| compound | symmetry | case | functional | result |
|---|---|---|---|---|
| HfMnAuRh | F-43m | on the lattice of HfMnIrRh | PBEsol | density of states within about 0.2 eV of the Fermi level 0.747 states/eV per atom; mean Fermi velocity 5.070 10⁵ m/s; spin polarisation near the Fermi level -22.16 %; elastic constant C12 230.8 GPa; elastic constant C44 81.60 GPa; largest spin moment on one atom 3.634 μB |
| Cs2I3BrF2 | I4mm | - | HSE06 | calculated smallest direct gap 2.526 eV |